First-principles data

We ran HSE06 on Hf substituting for Nb in α-NbPd3 (substitution level 1/9) and found that its density of states within about 0.4 eV of the Fermi energy is 0.330 states/eV per atom.

When Sr3Hg2Sn2 (Immm) is calculated with SG4, the density of states within about 0.4 eV of the Fermi energy is 0.493 states/eV per atom.

We ran optB88-vdW on LaPd2O4 (I41/a, No. 88) and found that its density of states within about 0.4 eV of the Fermi energy is 0.565 states/eV per atom.

We ran LDA on BaSrPtZn (R3m, No. 160) and found that its density of states within about 0.4 eV of the Fermi energy is 0.594 states/eV per atom.

When MgScCu4 (F-43m, No. 216) is calculated with r²SCAN+SOC, the density of states within about 0.4 eV of the Fermi energy is 0.480 states/eV per atom.

We ran r²SCAN+SOC on Ca2Pt3PdZn4 (C222, No. 21) and found that its density of states within about 0.4 eV of the Fermi energy is 0.283 states/eV per atom.

We ran PBEsol on Mg8CuAuO10 (P4/m, No. 83) and found that its density of states within about 0.4 eV of the Fermi energy is 0.331 states/eV per atom.

We ran PBEsol on neutral Al on the Ag site in Ca2AgAl7 (P4mm, No. 99) (calculated in a cell of 40 atoms) and found that its density of states within about 0.4 eV of the Fermi energy is 0.274 states/eV per atom.

When Sb substituting for Si in LaAuZn2Si (C2) (1 in 5) is calculated with SOGGA11, the density of states within about 0.4 eV of the Fermi energy is 0.361 states/eV per atom.

When Na substituting for Cu in Pt7Cu (Fm-3m, No. 225) (substitution level 1/4) is calculated with r2SCAN, the density of states within about 0.4 eV of the Fermi energy is 1.092 states/eV per atom.

We ran PBEsol on MgTi3C (Pm-3m, No. 221) and found that its density of states within about 0.4 eV of the Fermi energy is 0.649 states/eV per atom.

When a neutral Mg vacancy in MgTiPt6 (P4/mmm) (32-atom cell) is calculated with r2SCAN, the density of states within about 0.4 eV of the Fermi energy is 0.653 states/eV per atom.

We ran vdW-DF3-opt2 on Zr3ZnO (Cmcm) and found that its density of states within about 0.4 eV of the Fermi energy is 0.717 states/eV per atom.

When Cu3ZnAl2 (Imma, No. 74) is calculated with HSE03, the density of states within about 0.4 eV of the Fermi energy is 0.150 states/eV per atom.

When Ta substituting for Nb in Hf3NbN4 (R-3m, No. 166) (substitution level 1/4) is calculated with r²SCAN+SOC, the density of states within about 0.4 eV of the Fermi energy is 0.312 states/eV per atom.

When In substituting for Al (site 2 of 4) in TiWPt2Al4 (Pmm2, No. 25) (substitution level 1/16) is calculated with HSE06, the density of states within about 0.4 eV of the Fermi energy is 0.371 states/eV per atom.

When CuPt-type PdAg is calculated with HSE06, the density of states within about 0.4 eV of the Fermi energy is 0.304 states/eV per atom.

When a neutral Ti vacancy in Ti2Te (I4/mmm) (27-atom cell) is calculated with PBEsol, the density of states within about 0.4 eV of the Fermi energy is 0.914 states/eV per atom.

We ran r2SCAN on V3WRh8 (C2/m, No. 12) and found that its density of states within about 0.4 eV of the Fermi energy is 1.003 states/eV per atom and its WRh2–VRh2 mixing energy (I4/mmm endmembers as reference) is 0.802 meV per atom.

We ran PBEsol on a neutral vacant Hf site (13-fold site) in Hf6PtIn2 (P-62m, No. 189) (calculated in a cell of 27 atoms) and found that its density of states within about 0.4 eV of the Fermi energy is 0.864 states/eV per atom.

When AuCuIn (I4mm) is calculated with LDA, the density of states within about 0.4 eV of the Fermi energy is 0.315 states/eV per atom.

When CoCu (P3m1) is calculated with AM05, the density of states within about 0.4 eV of the Fermi energy is 0.695 states/eV per atom, the spin polarization near EF is -52.57 % and the largest local spin magnetic moment μ_spin is 1.715 μB.

We ran mBEEF on W substituting for Nb in β-Nb2C (substitution level 1/18) and found that its density of states within about 0.4 eV of the Fermi energy is 0.417 states/eV per atom.

When a neutral Te vacancy in Pd2NiTe6 (P-31m) (27-atom cell) is calculated with LDA, the density of states within about 0.4 eV of the Fermi energy is 0.540 states/eV per atom.